Computed values

We ran ωB97X-D3(BJ) on gaseous PdCpH (name: (cyclopentadienyl)hydridopalladium) and found that its Pd Hirshfeld charge is 0.50 e, its q_Hirshfeld(Cp) is -0.35 e and its q_Hirshfeld(terminal H on central Pd) is -0.15 e.